Calculations on a zirconium-on-iron substitution (4-fold site) in cubic Fe$_{3}$O$_{4}$ (No. 227) (16.7% Zr) with PBEsol+SOC (remark: doubtful: the cells may be in different spin or electronic states, so their differences needn't come from the stated change) yield a density of electronic states g(E) within roughly 0.4 eV on either side of the Fermi level of 0.641 states/eV per atom, a net μ$_{spin}$ per cell of 21.97 μ_B and a maximum local spin moment of 3.789 μ_B. Calculations on tetragonal Co$_{4}$Fe$_{3}$Mn$_{5}$Si$_{2}$Sn$_{2}$ (No. 121) with GGA-PBEsol yield a density of electronic states g(E) within roughly 0.4 eV on either side of the Fermi level of 1.040 states/eV per atom, a spin polarization around the Fermi energy of 25.57 %, a Hill shear modulus of 89.17 GPa, a modulus of elasticity (Hill average) of 235.6 GPa, a highest Γ-point phonon frequency of the simulation cell of 360.9 cm-1 and a maximum local spin moment of 2.858 μ_B.